Calculated properties

[r²SCAN] Na2RuTeO6 (#146) (remark: the magnetic order is undecided): largest atomic moment = 1.16 μB, magnetisation = 0.18 T, lead of parallel spins over the best other order = 0.0 meV per magnetic atom
[GGA-PBE] LiYSi (#189): density = 3.42 g/cm³, energy above competing phases = -49 meV/atom, cohesive energy = 4.07 eV/atom, states at Fermi level = 0.08 per eV per atom
[HSE06] TiP2Se3S3 (#1): calculated least direct gap = 2.09 eV
[GGA-PBE] TiCoGe (P-62m): formation energy = -0.60 eV/atom